DFT results

1. Nb3InO6 [P-42_1m, tetragonal]: DFT-r2SCAN density 6.03 g/cm³, energy above competing phases 71 meV/atom, cohesive energy 6.32 eV/atom, states at Fermi level 0.31 per eV per atom
2. spinel V3O4, (310) facet: DFT-r2SCAN surface energy 1.64 J/m2